Crystal & Space group & Functional & Result & measured \\
\hline
CaBi3 & I4/mmm & r2SCAN & density ρ 8.96 g/cm3; formation energy with respect to competing phases 124 meV/atom; E_coh per atom 2.58 eV/atom; DOS at the Fermi level 0.63 per eV per atom & - \\
K2MgB3P5 & P21 & r²SCAN+rVV10 & net magnetic moment μ 0.00 μB per atom & - \\
SrMgMn2Ge2 & P4/nmm & r2SCAN & maximum altermagnetic spin splitting 0.35 eV; mean altermagnetic spin-splitting energy ⟨ΔE⟩ 0.085 eV; stabilization energy of the best altermagnetic state over the best non-altermagnetic state 1.0 meV per magnetic atom & - \\
ordered Cs0.75Rb0.25O & C2 & HSE06 & calculated electronic band gap 3.33 eV & - \\
ZrFe4Co6Cu & P4/mmm & PBE & net magnetic moment μ 1.58 μB per atom & - \\
Tl2LuYO4 & P3m1 & r2SCAN & E_form -2.62 eV/atom & - \\
CaMn2As2 & I4/mmm & r2SCAN & density ρ 4.87 g/cm3; E_coh per atom 3.69 eV/atom & - \\
GeAs & C2 & r²SCAN+rVV10 & density ρ 5.31 g/cm3; formation energy with respect to competing phases 116 meV/atom; E_coh per atom 3.50 eV/atom; DOS at the Fermi level 0.29 per eV per atom & GeAs (tetragonal high-pressure phase (distorted NaCl), quenched, I4mm): density 6.1 g/cm³ (X-ray density) \\